First-principles data

We ran MACE-MPA-0+D3(BJ) (machine-learned potential) on LaAgTi2O6 [P4/mmm] and found that its K_0 is 201 GPa.
We ran PBE on ferrite (Fe) (+1% biaxial strain in the (001) plane) and found that its magnetic moment is 2.2 μB/atom. Measurements on unstrained Fe (Im-3m) find a saturation moment per atom of 2.22 μB (from saturation magnetisation).
When CoNi₄Si₁₀ [No. 139] is calculated with SevenNet-l3i5 (machine-learned potential), the heat of formation is -0.4 eV per atom.
When Fe5Co4Ni [P4/mmm] is calculated with PBEsol, the density of states within about 0.2 eV of the Fermi energy is 0.948 states/eV per atom, the degree of spin polarisation around E_F is -69.83 % and the largest local spin magnetic moment μ_spin is 2.713 Bohr magnetons.
We ran r2SCAN on BiO₂ [No. 136] (at 4 GPa) and found that its relative volume change is -2.726 %.
We ran PBE on Li₂TaNbO₆ [No. 148] and found that its K_0 is 143 GPa.
We ran MACE-MPA-0 (machine-learned potential) on Sr₂SnRuO₆ [No. 87] and found that its lowest optical phonon frequency at Γ (imaginary shown as negative) is -70.80 cm-1.
We ran AM05+U on KLaTa₂O₆ [No. 123] and found that its density of states within about 0.2 eV of the Fermi energy is 0.284 states/eV per atom.
We ran PET-MAD-S 1.6 (machine-learned potential) on NaIF₂ [No. 166] and found that its heat of formation is -1.8 eV per atom.
When γ-GaSe (-0.75% biaxial strain in the (0001) plane) is calculated with MACE-MPA-0+D3(BJ) (machine-learned potential), the lowest optical phonon frequency at Γ (imaginary shown as negative) is 58.29 cm-1.
When PbBi₆Te₁₀ [No. 166] is calculated with PBE+D3(BJ), the computed energy band gap is 0.3 eV.
When BaO₂ [No. 139] (on the lattice of SrO2) is calculated with PBE (remark: doubtful), the elastic stiffness coefficient c33 is 198.7 GPa.
When CdSn2ZnO4 [Imm2] is calculated with r²SCAN+rVV10, the computed energy band gap is 1.0 eV.
We ran r2SCAN on In3AlN4 [Pm] (+1.5% biaxial strain in the (100) plane, other dimensions held) and found that its hole conductivity effective mass (directional harmonic mean) is 0.256 m0, its E_strained − E_unstrained is 6.554 meV per atom and its mean in-plane stress (negative in compression) is 5.108 GPa.
We ran AM05 on MgMn [No. 221] (remark: not the ground state) and found that its density of states within about 0.2 eV of the Fermi energy is 0.814 states/eV per atom, its average Fermi velocity is 3.723 10⁵ m/s, its degree of spin polarisation around E_F is -42.54 % and its largest local spin magnetic moment μ_spin is 3.360 Bohr magnetons.
When TaPt3S6Te2 [P-6m2] is calculated with r²SCAN+rVV10, the density of states within about 0.4 eV of the Fermi energy is 0.563 states/eV per atom.
When Ba₂MnCrO₆ [No. 123] is calculated with MACE-MPA-0 (machine-learned potential), the elastic stiffness coefficient c44 is 79.91 GPa.
When BaPbFeBiO₆ [No. 216] is calculated with PBEsol, the volume is 14 Å3/atom.
When Au₂NiSn [No. 225] is calculated with MACE-MPA-0 (machine-learned potential), the heat of formation is 0.1 eV per atom.
When a sheet of NbSe2 is calculated with PET-MAD-S 1.6 (machine-learned potential), the lowest optical phonon frequency at Γ (imaginary shown as negative) is 137.2 cm-1.
When Pb₂ZnSTe₂ [No. 156] is calculated with HSE06@PBE, the computed energy band gap is 1.4 eV.
When GeTiO₄ [No. 113] (on the lattice of HfTiO4) is calculated with PBE, the hole conductivity effective mass (directional harmonic mean) is 2.032 m0.
When WC-type MoN is calculated with r²SCAN+rVV10 (remark: doubtful: it includes the strain energy of another functional's geometry), the energy relative to the P63mc phase is 95.17 meV per atom.
When L10 NiCu (-2.4% biaxial strain in the (001) plane) is calculated with PET-OMat-S (machine-learned potential), the E_strained − E_unstrained is 7.565 meV per atom and the mean in-plane stress (negative in compression) is -4.861 GPa.